Computed values

crystal	system	functional	remark	result
a-InGaZnO4 (low density, 4.75 g/cc)	O atom (bonded to 1 In and 2 Ga at 1.85 to 2.15 Å), melt-quench model no. 5, without defects	HSE06 on r²SCAN geometries	such values missed their lab check; a learned potential made the glass	¹⁷O quadrupole coupling constant (C_Q) 5.52 MHz
a-In–Ga–Zn–O with cation ratio In:Ga:Zn = 4:1:1	O atom (bonded to 2 In, 1 Ga and 1 Zn at 1.95 to 2.15 Å), melt-quench model no. 4, without defects	r²SCAN with semicore states	such values missed their lab check; a learned potential made the glass	¹⁷O quadrupole coupling constant (C_Q) 2.21 MHz
gallium zinc oxide (amorphous, 5 Ga per 1 Zn)	O atom (bonded to 2 Ga and 1 Zn; 3.27 Å from the defect) at an O vacancy holding one H (charge +1; as H on metal; the missing O was bonded to 3 Ga; nearest metals Ga at 1.7 Å, Ga at 1.8 Å, Ga at 2.2 Å, Ga at 3.5 Å and Ga at 3.5 Å)	LAK on r²SCAN geometries	such values missed their lab check; a learned potential made the glass	¹⁷O quadrupole coupling constant (C_Q) 3.79 MHz
amorphous In-Ga-Zn oxide (In:Ga:Zn = 2:2:1)	O atom (bonded to 2 In and 1 Ga; 2.94 Å from the defect) at interstitial H (charge -1; as a hydroxyl; nearest metals In at 2.6 Å, In at 2.8 Å, In at 2.9 Å, Ga at 3.0 Å and In at 3.1 Å)	HSE06 on r²SCAN geometries	such values missed their lab check; a learned potential made the glass; the structure isn't a minimum in HSE06; metals trap two of the electrons, and in HSE06 such forms are almost never as stable as charge +1; includes a lasting rearrangement of the glass	¹⁷O quadrupole coupling constant (C_Q) 4.84 MHz
a-In–Ga–Zn–O with cation ratio In:Ga:Zn = 1:1:2	O atom (bonded to 1 In, 1 Ga and 1 Zn at 1.84 to 2.08 Å), melt-quench model no. 4, without defects	r²SCAN	such values missed their lab check; a learned potential made the glass	¹⁷O quadrupole coupling constant (C_Q) 4.01 MHz; asymmetry parameter of the nuclear quadrupole interaction 0.05
amorphous Ga2O3	O atom (bonded to 3 Ga; 3.61 Å from the defect) at interstitial H (charge -1; as a hydroxyl; nearest metals Ga at 2.5 Å, Ga at 2.6 Å, Ga at 2.6 Å, Ga at 2.7 Å and Ga at 3.0 Å)	r²SCAN	such values missed their lab check; a learned potential made the glass; metals trap two of the electrons, and in HSE06 such forms are almost never as stable as charge +1	¹⁷O quadrupole coupling constant (C_Q) 4.38 MHz; asymmetry parameter of the nuclear quadrupole interaction 0.32
a-In–Ga–Zn–O with cation ratio In:Ga:Zn = 2:1:3	O atom (bonded to 1 In and 3 Zn; 2.92 Å from the defect) at an O vacancy holding one H (charge +1; as H on metal; the missing O was bonded to 1 In, 1 Ga and 2 Zn; nearest metals Ga at 1.8 Å, Zn at 2.0 Å, Zn at 2.4 Å, In at 2.6 Å and Zn at 3.5 Å)	HSE06 on r²SCAN geometries	such values missed their lab check; a learned potential made the glass	¹⁷O quadrupole coupling constant (C_Q) -1.87 MHz
indium zinc oxide (amorphous, 1 In per 3 Zn)	O atom (bonded to 1 In and 3 Zn at 1.96 to 2.23 Å), melt-quench model no. 4, without defects	r²SCAN with semicore states	such values missed their lab check; a learned potential made the glass	¹⁷O quadrupole coupling constant (C_Q) -1.69 MHz
a-In–Ga–Zn–O with cation ratio In:Ga:Zn = 1:1:4	O atom (bonded to 1 In and 3 Zn at 1.96 to 2.22 Å), melt-quench model no. 1, without defects	r²SCAN	such values missed their lab check; a learned potential made the glass	¹⁷O quadrupole coupling constant (C_Q) -3.47 MHz; asymmetry parameter of the nuclear quadrupole interaction 0.23
a-In–Ga–Zn–O with cation ratio In:Ga:Zn = 4:2:3	O atom (neighbours In at 2.14 Å (which has 4 O), In at 2.17 Å (6 O), In at 2.37 Å (6 O), In at 2.38 Å (7 O); 2.74 Å from the defect) at an O vacancy holding one H (charge +1; as H on metal; the missing O was bonded to 2 In and 2 Zn; nearest metals Zn at 1.8 Å, Zn at 1.9 Å, In at 2.0 Å, In at 2.6 Å and In at 3.7 Å)	r²SCAN	such values missed their lab check; a learned potential made the glass	¹⁷O quadrupole coupling constant (C_Q) 2.24 MHz; asymmetry parameter of the nuclear quadrupole interaction 0.60
amorphous In-Ga-Zn oxide (In:Ga:Zn = 2:1:2)	O atom (bonded to 1 In and 2 Zn; 3.97 Å from the defect) at an O vacancy holding one H (charge +1; as H on metal; the missing O was bonded to 1 In, 1 Ga and 1 Zn; nearest metals Ga at 1.6 Å, Zn at 2.0 Å, In at 2.4 Å, Zn at 3.5 Å and Zn at 3.7 Å)	r²SCAN	such values missed their lab check; a learned potential made the glass	¹⁷O quadrupole coupling constant (C_Q) 4.06 MHz; asymmetry parameter of the nuclear quadrupole interaction 0.67
a-In–Ga–Zn–O with cation ratio In:Ga:Zn = 2:3:1	O atom (of a hydroxyl; neighbours Ga at 1.85 Å (which has 4 O), In at 2.21 Å (6 O); H at 1.000 Å; 1.0 Å from the defect) at interstitial H (charge +1; as a hydroxyl; nearest metals Ga at 2.4 Å, In at 2.6 Å, In at 2.9 Å, Zn at 3.0 Å and Ga at 3.1 Å)	LAK on r²SCAN geometries	such values missed their lab check; a learned potential made the glass; includes a lasting rearrangement of the glass	¹⁷O quadrupole coupling constant (C_Q) 6.37 MHz; asymmetry parameter of the nuclear quadrupole interaction 0.49
a-In–Ga–Zn–O with cation ratio In:Ga:Zn = 5:1:3	O atom (bonded to 3 In and 1 Zn at 2.06 to 2.46 Å), melt-quench model no. 3, without defects	HSE06 on r²SCAN geometries	such values missed their lab check; a learned potential made the glass	¹⁷O quadrupole coupling constant (C_Q) 3.57 MHz
a-In–Ga–Zn–O with cation ratio In:Ga:Zn = 1:3:2	O atom (bonded to 1 In and 2 Ga at 1.82 to 2.17 Å), melt-quench model no. 5, without defects	r²SCAN with semicore states	such values missed their lab check; a learned potential made the glass	¹⁷O quadrupole coupling constant (C_Q) 4.41 MHz
a-In–Ga–Zn–O with cation ratio In:Ga:Zn = 1:2:1	O atom (bonded to 2 Ga and 2 Zn; 3.50 Å from the defect) at interstitial H (charge +1; as a hydroxyl; nearest metals Ga at 2.4 Å, Ga at 2.4 Å, Zn at 2.4 Å, Ga at 2.7 Å and Zn at 2.8 Å)	r²SCAN	such values missed their lab check; a learned potential made the glass; the sign means little, as η is near 1	¹⁷O quadrupole coupling constant (C_Q) -2.30 MHz; asymmetry parameter of the nuclear quadrupole interaction 0.91
gallium zinc oxide (amorphous, 2 Ga per 1 Zn)	O atom (bonded to 2 Ga and 1 Zn at 1.79 to 2.05 Å), melt-quench model no. 2, without defects	r²SCAN with semicore states	such values missed their lab check; a learned potential made the glass	¹⁷O quadrupole coupling constant (C_Q) 4.98 MHz
a-In–Ga–Zn–O with cation ratio In:Ga:Zn = 3:2:1	O atom (bonded to 3 In and 1 Zn at 2.01 to 2.23 Å), melt-quench model no. 2, without defects	r²SCAN with semicore states	such values missed their lab check; a learned potential made the glass	¹⁷O quadrupole coupling constant (C_Q) 3.97 MHz
indium zinc oxide (amorphous, 5 In per 1 Zn)	O atom (bonded to 4 In; 3.51 Å from the defect) at an O vacancy (charge +2; the missing O was bonded to 4 In; nearest metals In at 2.1 Å, In at 2.2 Å, In at 2.4 Å, In at 2.8 Å and In at 3.6 Å)	r²SCAN	such values missed their lab check; a learned potential made the glass	¹⁷O quadrupole coupling constant (C_Q) 2.44 MHz; asymmetry parameter of the nuclear quadrupole interaction 0.69
amorphous In-Ga-Zn oxide (In:Ga:Zn = 3:1:2)	O atom (bonded to 1 In, 1 Ga and 2 Zn; 3.12 Å from the defect) at an O vacancy holding one H (charge +1; as H on metal; the missing O was bonded to 2 In, 1 Ga and 1 Zn; nearest metals Zn at 1.8 Å, In at 2.0 Å, In at 2.1 Å, Ga at 2.8 Å and Ga at 3.5 Å)	r²SCAN	such values missed their lab check; a learned potential made the glass; the sign means little, as η is near 1	¹⁷O quadrupole coupling constant (C_Q) -2.88 MHz; asymmetry parameter of the nuclear quadrupole interaction 0.90
a-In–Ga–Zn–O with cation ratio In:Ga:Zn = 5:1:6	O atom (bonded to 1 In and 3 Zn; 2.65 Å from the defect) at an O vacancy (charge +2; the missing O was bonded to 1 In and 3 Zn; nearest metals Zn at 1.8 Å, Zn at 2.4 Å, Zn at 2.5 Å, Zn at 2.9 Å and In at 3.2 Å)	LAK on r²SCAN geometries	such values missed their lab check; a learned potential made the glass	¹⁷O quadrupole coupling constant (C_Q) 0.52 MHz
indium gallium oxide (amorphous, 1 In per 5 Ga)	O atom (bonded to 3 Ga; to 4 Ga without the defect; 3.15 Å from the defect) at an O vacancy holding two H (charge 0; as two H on metals; the missing O was bonded to 1 In and 3 Ga; nearest metals Ga at 2.1 Å, Ga at 2.1 Å, In at 2.3 Å, Ga at 2.8 Å and In at 3.5 Å)	r²SCAN	such values missed their lab check; a learned potential made the glass	¹⁷O quadrupole coupling constant (C_Q) 4.57 MHz; asymmetry parameter of the nuclear quadrupole interaction 0.86
amorphous In-Ga oxide (In:Ga = 3:1)	O atom (bonded to 4 In at 2.07 to 2.60 Å), defect-free, quenched sample 2	r²SCAN with semicore states	such values missed their lab check; a learned potential made the glass; the sign means little, as η is near 1	¹⁷O quadrupole coupling constant (C_Q) 2.93 MHz
gallium zinc oxide (amorphous, 1 Ga per 2 Zn)	O atom (bonded to 1 Ga and 2 Zn at 1.82 to 1.90 Å), melt-quench model no. 2, without defects	HSE06 on r²SCAN geometries	such values missed their lab check; a learned potential made the glass	¹⁷O quadrupole coupling constant (C_Q) 5.26 MHz
amorphous In-Ga-Zn oxide (In:Ga:Zn = 10:1:1)	O atom (bonded to 3 In and 1 Ga; 3.21 Å from the defect) at interstitial H (charge +1; as a hydroxyl; nearest metals In at 2.6 Å, In at 2.7 Å, In at 2.7 Å, Ga at 2.9 Å and In at 3.0 Å)	HSE06 on r²SCAN geometries	such values missed their lab check; a learned potential made the glass	¹⁷O quadrupole coupling constant (C_Q) -2.42 MHz
amorphous In-Ga oxide (In:Ga = 1:1)	O atom (bonded to 4 In; 3.83 Å from the defect) at an O vacancy holding one H (charge -1; as H on metal; the missing O was bonded to 2 In and 1 Ga; nearest metals In at 1.8 Å, In at 2.1 Å, Ga at 2.1 Å, In at 3.7 Å and Ga at 3.7 Å)	HSE06 on r²SCAN geometries	such values missed their lab check; a learned potential made the glass; metals trap two of the electrons, and in HSE06 such forms are almost never as stable as charge +1	¹⁷O quadrupole coupling constant (C_Q) -2.92 MHz
a-In–Ga–Zn–O with cation ratio In:Ga:Zn = 2:1:1	O atom (bonded to 1 In and 3 Zn; 3.91 Å from the defect) at an O vacancy (charge 0; the missing O was bonded to 1 In, 1 Ga and 2 Zn; nearest metals In at 1.5 Å, Ga at 1.8 Å, Zn at 1.8 Å, Zn at 2.8 Å and Ga at 3.7 Å)	r²SCAN	such values missed their lab check; a learned potential made the glass; the sign means little, as η is near 1	¹⁷O quadrupole coupling constant (C_Q) -1.81 MHz; asymmetry parameter of the nuclear quadrupole interaction 0.93
indium zinc oxide (amorphous, 1 In per 1 Zn)	O atom (bonded to 3 In; to 4 In without the defect; 2.46 Å from the defect) at an O vacancy holding two H (charge +2; as one H on metal and a hydroxyl; the missing O was bonded to 4 In; nearest metals In at 2.0 Å, In at 2.1 Å, In at 2.4 Å, In at 2.6 Å and In at 3.5 Å)	LAK on r²SCAN geometries	such values missed their lab check; a learned potential made the glass	¹⁷O quadrupole coupling constant (C_Q) 4.16 MHz
a-In–Ga–Zn–O with cation ratio In:Ga:Zn = 1:4:1	O atom (bonded to 1 In and 3 Ga; to 1 In and 2 Ga without the defect; 3.01 Å from the defect) at an O vacancy holding one H (charge +1; as H on metal; the missing O was bonded to 3 Ga; nearest metals Ga at 1.8 Å, Ga at 2.3 Å, Ga at 2.8 Å, Ga at 3.0 Å and Ga at 3.1 Å)	r²SCAN	such values missed their lab check; a learned potential made the glass	¹⁷O quadrupole coupling constant (C_Q) 4.96 MHz; asymmetry parameter of the nuclear quadrupole interaction 0.33